We ran r2SCAN on AlGaSe5 (I-4, No. 82) and found that its calculated Eg^dir is 2.071 eV.
When LuSc2InN4 (I4/mmm, No. 139) is calculated with LAK (remark: doubtful: it includes the strain energy of another functional's geometry), the formation energy is -1.5 eV per atom.